compound & space group & system & method & remark & result \\
\hline
Ta2Ge & I4/mmm & - & HISS & - & volume 16.8 Å³ per atom \\
AlBr2I & P-1 & at 6 GPa & HSE06+D3 & - & calculated band gap 3.46 eV \\
SnPbSeTe & C2 & - & PBEsol & - & volume 30.2 Å³ per atom \\
La10PN & P2/m & - & r2SCAN & without LO-TO splitting & highest zone-center phonon frequency 322 cm⁻¹ \\